Computed values

Crystal; Space group; Case; Theory; Remark; Formation energy [eV/atom]
Zn3SeTe2; P6_3mc; -; LDA; doubtful: it includes the strain energy of another functional's geometry; -0.32
B4AlSbP2As2; Imm2; -; PBEsol; -; -0.02
Pt2CuGa; I4/mmm; -; MS-PBEl; doubtful: it includes the strain energy of another functional's geometry; -0.52
Mg3HfTi2N6; C2/m; -; LDA; doubtful: it includes the strain energy of another functional's geometry; -1.68
Ga4SeS3; C2/m; 2D slab, 1 layer; r2SCAN+D3(BJ); -; -0.74
Ba2Pt2Ga2SnPbGe2; C2; -; r2SCAN; -; -0.68
Mg2SeTe; P4/mmm; -; PBEsol; -; -0.99
SrMgAl3Si; P3m1; -; r2SCAN; -; -0.18